{"formula": "tetragonal Ti₂MoAl₅", "sg": "P4/mmm, no. 123", "case": "neutral titanium antisite on the aluminum site (next to 8 Al and 4 Mo), 32-atom host supercell", "xc": "HSE06", "density of states within about 0.4 eV of the Fermi level [states/eV per atom]": 0.398}
{"formula": "monoclinic Hf₄S₅Te₃", "sg": "Pm, no. 6", "case": "antimony-on-tellurium substitution (site 3 of 3), substitution level 1/6", "xc": "r2SCAN+D3(BJ)", "density of states within about 0.4 eV of the Fermi level [states/eV per atom]": 0.150}
{"formula": "Sc8As3Te3Se", "sg": "R-3m", "case": "neutral Se-on-As antisite, 30-atom cell", "xc": "HSE06", "density of states within about 0.4 eV of the Fermi level [states/eV per atom]": 0.421}
{"formula": "hexagonal Mg₂Rh", "sg": "P6̄2m, no. 189", "xc": "BEEF-vdW", "density of states within about 0.4 eV of the Fermi level [states/eV per atom]": 0.344}
{"formula": "cubic MgYCu₄", "sg": "F4̄3m, no. 216", "xc": "r²SCAN", "density of states within about 0.4 eV of the Fermi level [states/eV per atom]": 0.430}
{"formula": "HfTi2Te4Se2", "sg": "C2/c", "xc": "HSE06+D3(BJ)", "density of states within about 0.4 eV of the Fermi level [states/eV per atom]": 0.228}
{"formula": "Heusler FeCo₂Ga", "case": "tungsten-on-gallium substitution, substitution level 1/8", "xc": "PBEsol", "density of states within about 0.4 eV of the Fermi level [states/eV per atom]": 0.675, "spin polarisation near the Fermi level [%]": -38.18, "net spin moment of the cell [μB]": 41.44, "largest spin moment on one atom [μB]": 2.816}
{"formula": "cubic NaBi₂", "sg": "Fd3̄m, no. 227", "case": "potassium-on-sodium substitution, doped with 6.25% potassium", "xc": "AM05", "remark": "doubtful", "density of states within about 0.4 eV of the Fermi level [states/eV per atom]": 0.308}
{"formula": "monoclinic La₂NiCuSi₄", "sg": "C2, no. 5", "case": "aluminum-on-silicon substitution (site 4 of 4), substitution level 1/16", "xc": "PBEsol", "density of states within about 0.4 eV of the Fermi level [states/eV per atom]": 0.343}
{"formula": "tetragonal In₅Ga₃Te₈", "sg": "I4/mmm, no. 139", "xc": "r²SCAN", "density of states within about 0.4 eV of the Fermi level [states/eV per atom]": 0.391}
{"formula": "tetragonal Mg₃Ag₁₂Al", "sg": "P4/mmm, no. 123", "xc": "r2SCAN+D4", "density of states within about 0.4 eV of the Fermi level [states/eV per atom]": 0.287}
{"formula": "orthorhombic Mo₂CoNi₂Si₄", "sg": "Imm2, no. 44", "xc": "HSE06", "density of states within about 0.4 eV of the Fermi level [states/eV per atom]": 0.351}